DFT results

Formula	Space group	Method	Energy of formation [eV per atom]
Fe1 In1 Ni6	P4/mmm	GGA-PBEsol	-0.08
Ge2 Hg3 Mg1 Se8	C2	PET-OMat-S (machine-learned potential)	-0.37